Calculations on a neutral Zr antisite on the Sc site in Zn₂ZrSc (Fm-3m, #225) (32-atom cell, from the pure elements) with HSE (remark: doubtful: it includes the strain energy of another functional's geometry) yield a ΔE_f of 0.01 eV.
Calculations on a neutral Si monovacancy (site 1 of 2) in tr6-calcium disilicide (24-atom cell, Si-rich) with GGA-PBEsol yield a ΔE_f of 0.78 eV.
With HSE, we obtain for a neutral Bi vacancy in Ca3Bi2Sb (P-31m) (36-atom cell, from the pure elements) (remark: doubtful: it includes the strain energy of another functional's geometry) a ΔE_f of 0.74 eV.
With HSE06+D3(BJ), we obtain for a neutral Se-on-Sn antisite (next to 5 S and 1 Se) in HfSn3S7Se (Cm) (24-atom cell, from the pure elements) (remark: doubtful: it includes the strain energy of another functional's geometry) a ΔE_f of 2.74 eV.
Calculations on a neutral Cr-on-Ga antisite in CrGaAl2 (I4/mmm) (32-atom cell, from the pure elements) with GGA-PBEsol yield a ΔE_f of 0.99 eV.
With r²SCAN, we obtain for a neutral Ni monovacancy (next to 12 Al) in Al₈Ni₃ (C2/m, #12) (33-atom cell, Al-rich) (remark: doubtful: it includes the strain energy of another functional's geometry) a ΔE_f of 0.55 eV.
Calculations on a neutral S antisite on the Se site in Pb₄S₂SeTe (Pm, #6) (32-atom cell, from the pure elements) with rVV10 yield a ΔE_f of -0.16 eV.
Calculations on a neutral La antisite on the Cu site (9-fold site) in Zn₇Cu₄La₃ (C2/m, #12) (28-atom cell, from the pure elements) with HSE (remark: doubtful: it includes the strain energy of another functional's geometry) yield a ΔE_f of 1.64 eV.